DFT results

Formula, Symmetry, Functional, Result
Al₃Pd₂Sr, "P6/mmm, hexagonal", r2SCAN, mean Bader effective charge QB of Sr 1.35 e; mean Bader effective charge QB of Pd -2.19 e; mean Bader effective charge QB of Al 1.01 e
Br₈CeNa₂Sr, "P2/m, monoclinic", r2SCAN+rVV10, mean Bader effective charge QB of Na 0.88 e; mean Bader effective charge QB of Sr 1.60 e; mean Bader effective charge QB of Ce 2.06 e; mean Bader effective charge QB of Br -0.68 e
As₂Rh₉Sn₃Y₃, "P6̄2m, hexagonal", r2SCAN, mean Bader effective charge QB of Y 1.75 e; mean Bader effective charge QB of Rh -0.69 e; mean Bader effective charge QB of Sn 0.49 e; mean Bader effective charge QB of As -0.25 e
Y2MnGaC, P4/mmm, r2SCAN, mean Bader effective charge QB of Y 1.64 e; mean Bader effective charge QB of Mn 0.36 e; mean Bader effective charge QB of Ga -1.61 e; mean Bader effective charge QB of C -2.04 e
C₁₅H₁₃BrCl₂N₂O₃, "P1̄, triclinic", r2SCAN+rVV10, mean Bader effective charge QB of C 0.33 e; mean Bader effective charge QB of H 0.15 e; mean Bader effective charge QB of O -1.24 e; mean Bader effective charge QB of N -1.34 e; mean Bader effective charge QB of Br -0.06 e; mean Bader effective charge QB of Cl -0.21 e
Ti4GeSi7, I212121, r2SCAN, mean Bader effective charge QB of Ti 1.26 e; mean Bader effective charge QB of Ge -0.66 e; mean Bader effective charge QB of Si -0.62 e
AgBaO₈Ru₂, "C2/m, monoclinic", r2SCAN, mean Bader effective charge QB of Ag 0.95 e; mean Bader effective charge QB of Ba 1.71 e; mean Bader effective charge QB of Ru 2.15 e; mean Bader effective charge QB of O -0.87 e
Al₃Ge₄Sm₂, "Cmce, orthorhombic", r2SCAN, mean Bader effective charge QB of Sm 1.47 e; mean Bader effective charge QB of Al 1.43 e; mean Bader effective charge QB of Ge -1.81 e
Cu₂Sn₄TiZr, "P4mm, tetragonal", r2SCAN, mean Bader effective charge QB of Zr 1.37 e; mean Bader effective charge QB of Ti 1.23 e; mean Bader effective charge QB of Cu -0.35 e; mean Bader effective charge QB of Sn -0.47 e
Ti6V2Mo, P-1, r2SCAN, mean Bader effective charge QB of Ti 0.53 e; mean Bader effective charge QB of V -0.74 e; mean Bader effective charge QB of Mo -1.68 e
CeHgS₅Sr₂, "Cmc2₁, orthorhombic", r2SCAN+rVV10, mean Bader effective charge QB of Sr 1.56 e; mean Bader effective charge QB of Ce 1.94 e; mean Bader effective charge QB of Hg 0.48 e; mean Bader effective charge QB of S -1.11 e
anhydrous cadmium sulfate, "Cmcm, orthorhombic", r2SCAN, mean Bader effective charge QB of Cd 1.50 e; mean Bader effective charge QB of S 4.09 e; mean Bader effective charge QB of O -1.40 e
cupric molybdate, "Cmcm, orthorhombic", r2SCAN+U, mean Bader effective charge QB of Cu 1.33 e; mean Bader effective charge QB of Mo 2.73 e; mean Bader effective charge QB of O -1.02 e
AgAs₃La₂Ni₄, "P4̄m2, tetragonal", r2SCAN, mean Bader effective charge QB of La 1.56 e; mean Bader effective charge QB of Ni -0.15 e; mean Bader effective charge QB of Ag -0.26 e; mean Bader effective charge QB of As -0.75 e
Mg₄Zn, "I4/m, tetragonal", r2SCAN, mean Bader effective charge QB of Mg 0.60 e; mean Bader effective charge QB of Zn -2.42 e
CoO₅PZn, "P1̄, triclinic", r2SCAN+U, mean Bader effective charge QB of Zn 1.41 e; mean Bader effective charge QB of Co 1.81 e; mean Bader effective charge QB of P 3.87 e; mean Bader effective charge QB of O -1.42 e
C₉H₁₅GdO₁₂, "Cc, monoclinic", r2SCAN+rVV10, mean Bader effective charge QB of Gd 2.35 e; mean Bader effective charge QB of H 0.53 e; mean Bader effective charge QB of C 0.56 e; mean Bader effective charge QB of O -1.28 e
BaCeF₈K₂, "I4̄m2, tetragonal", r2SCAN, mean Bader effective charge QB of K 0.90 e; mean Bader effective charge QB of Ba 1.73 e; mean Bader effective charge QB of Ce 2.66 e; mean Bader effective charge QB of F -0.77 e
Au₁₄SnZn, "P4/mmm, tetragonal", r2SCAN, mean Bader effective charge QB of Au -0.12 e; mean Bader effective charge QB of Zn 0.71 e; mean Bader effective charge QB of Sn 0.91 e
F₆PuRbZn, "Imma, orthorhombic", r2SCAN+U, mean Bader effective charge QB of Rb 0.92 e; mean Bader effective charge QB of Zn 1.51 e; mean Bader effective charge QB of Pu 2.33 e; mean Bader effective charge QB of F -0.79 e
AgCu₃, "P6₃/mmc, hexagonal", r2SCAN, mean Bader effective charge QB of Cu 0.06 e; mean Bader effective charge QB of Ag -0.18 e
Au₂Ca₂Mg, "P4/mbm, tetragonal", r2SCAN, mean Bader effective charge QB of Ca 1.38 e; mean Bader effective charge QB of Mg 0.97 e; mean Bader effective charge QB of Au -1.87 e
Fe₆MnV₅, "Cmmm, orthorhombic", r2SCAN, mean Bader effective charge QB of V 0.82 e; mean Bader effective charge QB of Mn 0.13 e; mean Bader effective charge QB of Fe -0.70 e
TiV₂W, "F4̄3m, cubic", r2SCAN, mean Bader effective charge QB of Ti 1.05 e; mean Bader effective charge QB of V 0.41 e; mean Bader effective charge QB of W -1.86 e
HfZr3Al8, R3m, r2SCAN, mean Bader effective charge QB of Hf 0.83 e; mean Bader effective charge QB of Zr 0.94 e; mean Bader effective charge QB of Al -0.46 e
Ca2YCu2, P4/mbm, r2SCAN, mean Bader effective charge QB of Ca 1.27 e; mean Bader effective charge QB of Y 0.61 e; mean Bader effective charge QB of Cu -1.58 e
Ni8Si, I4/mmm, r2SCAN, mean Bader effective charge QB of Ni -0.06 e; mean Bader effective charge QB of Si 0.47 e
Al₄AuNiPd₂, "R3̄m, rhombohedral", r2SCAN, mean Bader effective charge QB of Ni -1.35 e; mean Bader effective charge QB of Pd -1.91 e; mean Bader effective charge QB of Au -2.06 e; mean Bader effective charge QB of Al 1.81 e
CuNaSbTe₃, "P2₁/m, monoclinic", r2SCAN+rVV10, mean Bader effective charge QB of Na 0.85 e; mean Bader effective charge QB of Cu 0.18 e; mean Bader effective charge QB of Sb 0.69 e; mean Bader effective charge QB of Te -0.57 e
Co₃CrO₈, "C2/m, monoclinic", r2SCAN+U+rVV10, mean Bader effective charge QB of Co 1.68 e; mean Bader effective charge QB of Cr 2.10 e; mean Bader effective charge QB of O -0.89 e
La₂NiP₂, "P6₃/mmc, hexagonal", r2SCAN, mean Bader effective charge QB of La 1.64 e; mean Bader effective charge QB of Ni -0.27 e; mean Bader effective charge QB of P -1.50 e
Y8As3NSe4, R-3m, r2SCAN, mean Bader effective charge QB of Y 1.77 e; mean Bader effective charge QB of As -1.98 e; mean Bader effective charge QB of N -2.08 e; mean Bader effective charge QB of Se -1.53 e